Computed values

With r2SCAN+rVV10, we obtain for tetragonal CuAlBr4 in P-42c a mass per unit volume of 4.08 g/cm3, an E_hull (compound itself excluded from the hull) of -13 meV/atom and a cohesive energy of the solid of 3.26 eV/atom.